Computed values

the addition channel of the gas-phase MoO2Cl2 + HF reaction leading to MoO(OH)Cl2F was studied in transition-state theory with Eckart tunneling on PW6B95-D3(BJ)//ωB97X-D3(BJ) (remark: not checked against measurements; may be far slower at low pressure), where its log10 of the high-pressure-limit rate constant (cm³ molecule⁻¹ s⁻¹) at 100 °C equals -21.6, its log10 of the high-pressure-limit rate constant (cm³ molecule⁻¹ s⁻¹) at 200 °C equals -19.9, its log10 of the high-pressure-limit rate constant (cm³ molecule⁻¹ s⁻¹) at 300 °C equals -18.7 and its log10 of the high-pressure-limit rate constant (cm³ molecule⁻¹ s⁻¹) at 400 °C equals -17.9.

the gas-phase insertion SiH2Cl2 + GeH2 → GeH3SiHCl2 was studied in transition-state theory with Eckart tunneling on CCSD(T)//ωB97X-D3(BJ) (remark: the same calculation in ωB97M-V missed its lab check on rates; a lower saddle may exist; overstated, as the saddle lies below the reactants; may be far slower at low pressure; its basis overbinds saddles with such heavy atoms, so the barrier is probably too low), where its log10 of the high-pressure-limit rate constant (cm³ molecule⁻¹ s⁻¹) at 100 °C equals -11.9, its log10 of the high-pressure-limit rate constant (cm³ molecule⁻¹ s⁻¹) at 200 °C equals -12.3, its log10 of the high-pressure-limit rate constant (cm³ molecule⁻¹ s⁻¹) at 300 °C equals -12.5 and its log10 of the high-pressure-limit rate constant (cm³ molecule⁻¹ s⁻¹) at 400 °C equals -12.6.

the gas-phase ligand exchange Al(CH3CH(CH3)O)(CH3)2 + GeH4 → AlH(CH3)2 + GeH3OCH(CH3)2 was studied in transition-state theory with Eckart tunneling on PBE0-D3(BJ)//ωB97X-D3(BJ) (remark: not checked against measurements; in ωB97M-V at 300 °C it's limited by the products' separation, so only an upper bound), where its log10 of the high-pressure-limit rate constant (cm³ molecule⁻¹ s⁻¹) at 100 °C equals -25.3, its log10 of the high-pressure-limit rate constant (cm³ molecule⁻¹ s⁻¹) at 200 °C equals -21.6, its log10 of the high-pressure-limit rate constant (cm³ molecule⁻¹ s⁻¹) at 300 °C equals -19.2 and its log10 of the high-pressure-limit rate constant (cm³ molecule⁻¹ s⁻¹) at 400 °C equals -17.9.

the gas-phase conversion of AlH(CH3O)(CH3) to AlH(CH3O)2 via protonolysis by CH3OH with release of CH4 was studied in transition-state theory with Eckart tunneling on CCSD(T)//ωB97X-D3(BJ) (remark: the same calculation in ωB97M-V missed its lab check on rates; overstated, as the saddle lies below the reactants), where its log10 of the high-pressure-limit rate constant (cm³ molecule⁻¹ s⁻¹) at 100 °C equals -13.4, its log10 of the high-pressure-limit rate constant (cm³ molecule⁻¹ s⁻¹) at 200 °C equals -13.6, its log10 of the high-pressure-limit rate constant (cm³ molecule⁻¹ s⁻¹) at 300 °C equals -13.7 and its log10 of the high-pressure-limit rate constant (cm³ molecule⁻¹ s⁻¹) at 400 °C equals -13.8.

the gas-phase abstraction Rh(EtCp)(chd) + Br → Rh(cyclo[C(CHCH3)CHCHCHCH])(chd) + HBr (chd: 1,3-cyclohexadiene) was studied in transition-state theory with Eckart tunneling on PW6B95-D3(BJ)//ωB97X-D3(BJ) (remark: not checked against measurements; overstated, as the saddle lies below the reactants), where its log10 of the high-pressure-limit rate constant (cm³ molecule⁻¹ s⁻¹) at 100 °C equals -9.6, its log10 of the high-pressure-limit rate constant (cm³ molecule⁻¹ s⁻¹) at 200 °C equals -9.6, its log10 of the high-pressure-limit rate constant (cm³ molecule⁻¹ s⁻¹) at 300 °C equals -9.8 and its log10 of the high-pressure-limit rate constant (cm³ molecule⁻¹ s⁻¹) at 400 °C equals -10.0.

the gas-phase abstraction Ta(CH3)3Cl2 + GeH3 → Ta(CH3)3Cl + GeH3Cl was studied in transition-state theory with Eckart tunneling on PBE0-D3(BJ)//ωB97X-D3(BJ) (remark: not checked against measurements; a structure keeps a stray imaginary mode; strong spin-orbit coupling is left out), where its log10 of the high-pressure-limit rate constant (cm³ molecule⁻¹ s⁻¹) at 100 °C equals -17.5, its log10 of the high-pressure-limit rate constant (cm³ molecule⁻¹ s⁻¹) at 200 °C equals -16.7, its log10 of the high-pressure-limit rate constant (cm³ molecule⁻¹ s⁻¹) at 300 °C equals -16.1 and its log10 of the high-pressure-limit rate constant (cm³ molecule⁻¹ s⁻¹) at 400 °C equals -15.7.

Within transition-state theory with Eckart tunneling on r2SCAN-D4//ωB97X-D3(BJ), the gas-phase ligand-exchange reaction SiH3N(CH3)2 + SiF4 → SiH2FN(CH3)2 + SiHF3 (remark: not checked against measurements) is found to have a log10 of the high-pressure-limit rate constant (cm³ molecule⁻¹ s⁻¹) at 100 °C of -32.0, a log10 of the high-pressure-limit rate constant (cm³ molecule⁻¹ s⁻¹) at 200 °C of -28.4, a log10 of the high-pressure-limit rate constant (cm³ molecule⁻¹ s⁻¹) at 300 °C of -25.9 and a log10 of the high-pressure-limit rate constant (cm³ molecule⁻¹ s⁻¹) at 400 °C of -24.2.

Within transition-state theory with Eckart tunneling on PBE0-D3(BJ)//ωB97X-D3(BJ), the gas-phase ligand exchange In(C2H5)2F + Zn(C2H5)2 → In(C2H5)3 + Zn(C2H5)F (remark: not checked against measurements; part of the path wasn't followed, so the barrier may be higher; overstated, as the saddle lies below the reactants) is found to have a log10 of the high-pressure-limit rate constant (cm³ molecule⁻¹ s⁻¹) at 100 °C of -11.3, a log10 of the high-pressure-limit rate constant (cm³ molecule⁻¹ s⁻¹) at 200 °C of -11.4, a log10 of the high-pressure-limit rate constant (cm³ molecule⁻¹ s⁻¹) at 300 °C of -12.0 and a log10 of the high-pressure-limit rate constant (cm³ molecule⁻¹ s⁻¹) at 400 °C of -12.6.

Within transition-state theory with Eckart tunneling on r2SCAN-D4//ωB97X-D3(BJ), the gas-phase metathesis SiH2(CH3)(N(CH3)2) + Al(CH3)3 → SiH(CH3)2(N(CH3)2) + AlH(CH3)2 (remark: not checked against measurements) is found to have a log10 of the high-pressure-limit rate constant (cm³ molecule⁻¹ s⁻¹) at 100 °C of -21.8, a log10 of the high-pressure-limit rate constant (cm³ molecule⁻¹ s⁻¹) at 200 °C of -20.5, a log10 of the high-pressure-limit rate constant (cm³ molecule⁻¹ s⁻¹) at 300 °C of -19.6 and a log10 of the high-pressure-limit rate constant (cm³ molecule⁻¹ s⁻¹) at 400 °C of -19.0.

Within transition-state theory with Eckart tunneling on PW6B95-D3(BJ)//ωB97X-D3(BJ), the gas-phase protolysis Rh(EtCp)(chd) + PH3 → Rh(PH2)(chd) + EtCpH (EtCpH: 1-ethylcyclopentadiene, chd: 1,3-cyclohexadiene) (remark: the same calculation in ωB97M-V missed its lab check on rates) is found to have a log10 of the high-pressure-limit rate constant (cm³ molecule⁻¹ s⁻¹) at 100 °C of -31.1, a log10 of the high-pressure-limit rate constant (cm³ molecule⁻¹ s⁻¹) at 200 °C of -27.3, a log10 of the high-pressure-limit rate constant (cm³ molecule⁻¹ s⁻¹) at 300 °C of -24.9 and a log10 of the high-pressure-limit rate constant (cm³ molecule⁻¹ s⁻¹) at 400 °C of -23.2.

the gas-phase reaction RuO4 + SiCl(OSiH3)3 → RuO3(OSi(OSiH3)3)Cl (second reactant: a molecular model of a chloride; surface modeled: silica) was studied in transition-state theory with Eckart tunneling on PW6B95-D3(BJ)//ωB97X-D3(BJ) (remark: not checked against measurements), where its log10 of the high-pressure-limit rate constant (cm³ molecule⁻¹ s⁻¹) at 100 °C equals -32.8, its log10 of the high-pressure-limit rate constant (cm³ molecule⁻¹ s⁻¹) at 200 °C equals -29.1, its log10 of the high-pressure-limit rate constant (cm³ molecule⁻¹ s⁻¹) at 300 °C equals -26.7 and its log10 of the high-pressure-limit rate constant (cm³ molecule⁻¹ s⁻¹) at 400 °C equals -24.9.

Within transition-state theory with Eckart tunneling on ωB97M-V//ωB97X-D3(BJ), the gas-phase oxidative addition Rh(C2H4)2(acac) + PH3 → RhH(C2H4)2(acac)(PH2) (acac: acetylacetonate) (remark: this method missed its lab check on rates; may be far slower at low pressure) is found to have a log10 of the high-pressure-limit rate constant (cm³ molecule⁻¹ s⁻¹) at 100 °C of -22.2, a log10 of the high-pressure-limit rate constant (cm³ molecule⁻¹ s⁻¹) at 200 °C of -20.4, a log10 of the high-pressure-limit rate constant (cm³ molecule⁻¹ s⁻¹) at 300 °C of -19.2 and a log10 of the high-pressure-limit rate constant (cm³ molecule⁻¹ s⁻¹) at 400 °C of -18.3.

Within transition-state theory with Eckart tunneling on PBE0-D3(BJ)//ωB97X-D3(BJ), the gas-phase conversion of BBr2NH2 to BBr(NH2)2 via protonolysis by NH3 with release of HBr (remark: the same calculation in ωB97M-V missed its lab check on rates) is found to have a log10 of the high-pressure-limit rate constant (cm³ molecule⁻¹ s⁻¹) at 100 °C of -14.3, a log10 of the high-pressure-limit rate constant (cm³ molecule⁻¹ s⁻¹) at 200 °C of -14.0, a log10 of the high-pressure-limit rate constant (cm³ molecule⁻¹ s⁻¹) at 300 °C of -13.9 and a log10 of the high-pressure-limit rate constant (cm³ molecule⁻¹ s⁻¹) at 400 °C of -13.7.

Within transition-state theory with Eckart tunneling on r2SCAN-D4//ωB97X-D3(BJ), the gas-phase ligand-exchange reaction ScCl3 + SiF4 → ScCl2F + SiClF3 (remark: not checked against measurements; part of the path wasn't followed, so the barrier may be higher) is found to have a log10 of the high-pressure-limit rate constant (cm³ molecule⁻¹ s⁻¹) at 100 °C of -14.8, a log10 of the high-pressure-limit rate constant (cm³ molecule⁻¹ s⁻¹) at 200 °C of -14.7, a log10 of the high-pressure-limit rate constant (cm³ molecule⁻¹ s⁻¹) at 300 °C of -14.6 and a log10 of the high-pressure-limit rate constant (cm³ molecule⁻¹ s⁻¹) at 400 °C of -14.4.

Within transition-state theory with Eckart tunneling on ωB97M-V//ωB97X-D3(BJ), the gas-phase reaction of Ta(CH3)3Cl2 with CH3C(O)OH to form Ta(CH3C(O)O)(CH3)2Cl2 by proton transfer and CH4 elimination (remark: this method missed its lab check on rates) is found to have a log10 of the high-pressure-limit rate constant (cm³ molecule⁻¹ s⁻¹) at 100 °C of -16.4, a log10 of the high-pressure-limit rate constant (cm³ molecule⁻¹ s⁻¹) at 200 °C of -16.3, a log10 of the high-pressure-limit rate constant (cm³ molecule⁻¹ s⁻¹) at 300 °C of -16.2 and a log10 of the high-pressure-limit rate constant (cm³ molecule⁻¹ s⁻¹) at 400 °C of -16.0.

the gas-phase ligand-exchange reaction Ga(CH3)3 + SiCl(CH3)3 → Ga(CH3)2Cl + Si(CH3)4 was studied in transition-state theory with Eckart tunneling on PBE0-D3(BJ)//ωB97X-D3(BJ) (remark: not checked against measurements), where its log10 of the high-pressure-limit rate constant (cm³ molecule⁻¹ s⁻¹) at 100 °C equals -33.2, its log10 of the high-pressure-limit rate constant (cm³ molecule⁻¹ s⁻¹) at 200 °C equals -29.4, its log10 of the high-pressure-limit rate constant (cm³ molecule⁻¹ s⁻¹) at 300 °C equals -26.9 and its log10 of the high-pressure-limit rate constant (cm³ molecule⁻¹ s⁻¹) at 400 °C equals -25.1.

the gas-phase insertion WH2Cp2 + SiHCl → WH(SiH2Cl)Cp2 was studied in transition-state theory with Eckart tunneling on r2SCAN-D4//ωB97X-D3(BJ) (remark: the same calculation in ωB97M-V missed its lab check on rates; overstated, as the saddle lies below the reactants; may be far slower at low pressure), where its log10 of the high-pressure-limit rate constant (cm³ molecule⁻¹ s⁻¹) at 100 °C equals -9.5, its log10 of the high-pressure-limit rate constant (cm³ molecule⁻¹ s⁻¹) at 200 °C equals -9.7, its log10 of the high-pressure-limit rate constant (cm³ molecule⁻¹ s⁻¹) at 300 °C equals -10.2 and its log10 of the high-pressure-limit rate constant (cm³ molecule⁻¹ s⁻¹) at 400 °C equals -10.8.

the gas-phase abstraction Ru(MeCp)2 + OH → Ru(cyclo[C(CH2)CHCHCHCH])(MeCp) + H2O was studied in transition-state theory with Eckart tunneling on PW6B95-D3(BJ)//ωB97X-D3(BJ) (remark: not checked against measurements; overstated, as the saddle lies below the reactants), where its log10 of the high-pressure-limit rate constant (cm³ molecule⁻¹ s⁻¹) at 100 °C equals -10.7, its log10 of the high-pressure-limit rate constant (cm³ molecule⁻¹ s⁻¹) at 200 °C equals -11.1, its log10 of the high-pressure-limit rate constant (cm³ molecule⁻¹ s⁻¹) at 300 °C equals -11.4 and its log10 of the high-pressure-limit rate constant (cm³ molecule⁻¹ s⁻¹) at 400 °C equals -11.6.

Within transition-state theory with Eckart tunneling on CCSD(T)//ωB97X-D3(BJ), the gas-phase abstraction Ga(CH3)3 + Br → Ga(CH2)(CH3)2 + HBr (remark: this method's rates of abstraction were about tenfold off measurements; the pair may be trapped as a complex; its basis overbinds saddles with such heavy atoms, so the barrier is probably too low) is found to have a log10 of the high-pressure-limit rate constant (cm³ molecule⁻¹ s⁻¹) at 100 °C of -16.0, a log10 of the high-pressure-limit rate constant (cm³ molecule⁻¹ s⁻¹) at 200 °C of -14.9, a log10 of the high-pressure-limit rate constant (cm³ molecule⁻¹ s⁻¹) at 300 °C of -14.1 and a log10 of the high-pressure-limit rate constant (cm³ molecule⁻¹ s⁻¹) at 400 °C of -13.5.